formula; system; method; remark; saturation density of molecules, until sites are exhausted or further molecules bind over 2.0 eV more weakly than the first [molecules per nm²]
bare TiN(100) surface; inhibitor layer of phenylphosphonic acid (bound by PhPO3H2 → PC6H6O3* + ½ H2), 1.78 nm² supercell; optB88-vdW//r²SCAN+rVV10; "r2SCAN+rVV10 missed its lab check on layers' densities and losses; its electronic state is in doubt"; 4.5